Simulation summary

cubic Cs2LiLuI6 (space group Fm-3m, cubic) / r²SCAN+rVV10, harmonic / DFT (r2SCAN) frequency of the lowest-lying period-doubling lattice mode (imaginary taken as negative) -10 cm⁻¹ / highest Γ-point phonon frequency without LO-TO splitting (r2SCAN) 190 cm⁻¹ / upper limit of the phonon spectrum calculated with vdW-corrected r²SCAN 220 cm⁻¹ / most negative phonon frequency with r2SCAN+rVV10 (imaginary shown as negative, 0 if no mode is imaginary) -12 cm⁻¹ / r2SCAN+vdW frequency of the lowest optical mode at Γ (imaginary modes shown as negative) -12 cm⁻¹ / octahedral tilt frequency ω_tilt (r2SCAN+vdW, negative if imaginary) -12.0 cm⁻¹